DFT results

low-density a-InGaZnO4 (ρ = 4.75 g/cm³), Zn atom (bonded to 4 O at 1.92 to 2.04 Å), defect-free, melt-quenched sample 4
functional: HSE06 on r2SCAN geometries
remark: such values missed their lab check; a learned potential made the glass
QCC C_Q for Zn-67: 28.6 MHz

amorphous In-Ga-Zn oxide (In:Ga:Zn = 5:1:3), Zn atom (bonded to 4 O; 3.24 Å from the defect) at an O vacancy (charge 0; the missing O was bonded to 1 Ga and 2 Zn; nearest metals Ga at 1.6 Å, Zn at 1.7 Å, Zn at 1.7 Å, Zn at 3.0 Å and Zn at 3.2 Å)
functional: LAK on r2SCAN geometries
remark: such values missed their lab check; a learned potential made the glass
QCC C_Q for Zn-67: 26.2 MHz

amorphous In-Zn oxide (In:Zn = 5:1), Zn atom (bonded to 4 O; 3.63 Å from the defect) at an O vacancy (charge +2; the missing O was bonded to 4 In and 1 Zn; nearest metals Zn at 2.2 Å, In at 2.5 Å, In at 2.6 Å, In at 2.7 Å and In at 2.8 Å)
functional: r2SCAN meta-GGA
remark: such values missed their lab check; a learned potential made the glass
QCC C_Q for Zn-67: -18.1 MHz
asymmetry ηQ of the quadrupole coupling tensor: 0.39

a-InZnO (In:Zn = 1:3), Zn atom (bonded to 5 O; 3.79 Å from the defect) at an O vacancy (charge 0; the missing O was bonded to 1 In and 3 Zn; nearest metals Zn at 1.7 Å, In at 1.9 Å, Zn at 1.9 Å, Zn at 2.2 Å and Zn at 3.0 Å)
functional: LAK on r2SCAN geometries
remark: such values missed their lab check; a learned potential made the glass; it may ionize in a larger cell
QCC C_Q for Zn-67: 15.6 MHz

non-crystalline In–Ga–Zn oxide with [In]:[Ga]:[Zn] = 1:1:2, Zn atom (bonded to 5 O; to 4 O without the defect; 3.89 Å from the defect) at an O vacancy holding one H (charge +1; as H on metal; the missing O was bonded to 1 In, 1 Ga and 2 Zn; nearest metals Zn at 1.9 Å, Ga at 1.9 Å, In at 2.2 Å, Zn at 2.4 Å and In at 3.4 Å)
functional: HSE06 on r2SCAN geometries
remark: such values missed their lab check; a learned potential made the glass
QCC C_Q for Zn-67: 15.8 MHz

amorphous In-Ga-Zn oxide (In:Ga:Zn = 3:1:2), Zn atom (bonded to 5 O; 3.41 Å from the defect) at interstitial H (charge -1; as a hydroxyl; nearest metals Zn at 2.3 Å, Zn at 2.5 Å, In at 2.6 Å, In at 2.6 Å and In at 2.9 Å)
functional: r2SCAN meta-GGA
remark: such values missed their lab check; a learned potential made the glass; it may ionize in a larger cell; metals trap two of the electrons, and in HSE06 such forms are almost never as stable as charge +1
QCC C_Q for Zn-67: -22.6 MHz
asymmetry ηQ of the quadrupole coupling tensor: 0.46

a-GaZnO (Ga:Zn = 1:2), Zn atom (bonded to 4 O; 3.48 Å from the defect) at an O vacancy (charge +2; the missing O was bonded to 2 Ga and 2 Zn; nearest metals Zn at 1.6 Å, Zn at 2.1 Å, Ga at 2.4 Å, Ga at 2.9 Å and Zn at 3.1 Å)
functional: HSE06 on r2SCAN geometries
remark: such values missed their lab check; a learned potential made the glass; includes a lasting rearrangement of the glass
QCC C_Q for Zn-67: 28.9 MHz

a-InZnO (In:Zn = 1:5), Zn atom (bonded to 4 O; 2.26 Å from the defect) at an O vacancy holding one H (charge +1; as H on metal; the missing O was bonded to 1 In and 4 Zn; nearest metals Zn at 1.8 Å, Zn at 2.2 Å, In at 2.2 Å, Zn at 2.6 Å and Zn at 2.7 Å)
functional: LAK on r2SCAN geometries
remark: such values missed their lab check; a learned potential made the glass; the sign means little, as η is near 1
QCC C_Q for Zn-67: 9.2 MHz

a-InZnO (In:Zn = 1:2), Zn atom (bonded to 4 O at 1.85 to 2.05 Å), defect-free, melt-quenched sample 2
functional: r2SCAN meta-GGA
remark: such values missed their lab check; a learned potential made the glass
QCC C_Q for Zn-67: -28.9 MHz
asymmetry ηQ of the quadrupole coupling tensor: 0.79

non-crystalline In–Ga–Zn oxide with [In]:[Ga]:[Zn] = 1:3:6, Zn atom (bonded to 3 O; to 4 O without the defect; 1.78 Å from the defect) at an O vacancy (charge 0; the missing O was bonded to 1 In, 2 Ga and 1 Zn; nearest metals Ga at 1.6 Å, Ga at 1.7 Å, Zn at 1.8 Å, In at 2.8 Å and Ga at 3.2 Å)
functional: r2SCAN meta-GGA
remark: such values missed their lab check; a learned potential made the glass
QCC C_Q for Zn-67: 23.1 MHz
asymmetry ηQ of the quadrupole coupling tensor: 0.41

amorphous In-Ga-Zn oxide (In:Ga:Zn = 5:1:6), Zn atom (bonded to 3 O; to 5 O without the defect; 3.47 Å from the defect) at interstitial H (charge -1; as a hydroxyl; nearest metals Zn at 2.4 Å, Zn at 2.5 Å, In at 2.6 Å, In at 2.6 Å and In at 3.1 Å)
functional: LAK on r2SCAN geometries
remark: such values missed their lab check; a learned potential made the glass; it may ionize in a larger cell; metals trap two of the electrons, and in HSE06 such forms are almost never as stable as charge +1; includes a lasting rearrangement of the glass
QCC C_Q for Zn-67: 51.6 MHz

non-crystalline In–Ga–Zn oxide with [In]:[Ga]:[Zn] = 1:1:4, Zn atom (with a share of the trapped electrons; neighbours O at 1.95, 2.00 and 2.06 Å; nearest metal In at 2.68 Å; 2.48 Å from the defect) at interstitial H (charge -1; as a hydroxyl; nearest metals Ga at 2.4 Å, Zn at 2.5 Å, Zn at 2.6 Å, Ga at 2.8 Å and Ga at 3.0 Å)
functional: r2SCAN meta-GGA
remark: such values missed their lab check; a learned potential made the glass; it may ionize in a larger cell; metals trap two of the electrons, and in HSE06 such forms are almost never as stable as charge +1
QCC C_Q for Zn-67: 19.4 MHz
asymmetry ηQ of the quadrupole coupling tensor: 0.45

amorphous In-Ga-Zn oxide (In:Ga:Zn = 1:3:2), Zn atom (bonded to 4 O; 2.49 Å from the defect) at an O vacancy holding two H (charge +2; as one H on metal and a hydroxyl; the missing O was bonded to 2 Ga and 1 Zn; nearest metals Ga at 1.9 Å, Ga at 2.0 Å, Zn at 2.9 Å, Ga at 3.3 Å and Ga at 3.3 Å)
functional: r2SCAN meta-GGA
remark: such values missed their lab check; a learned potential made the glass; the sign means little, as η is near 1
QCC C_Q for Zn-67: -11.6 MHz
asymmetry ηQ of the quadrupole coupling tensor: 0.97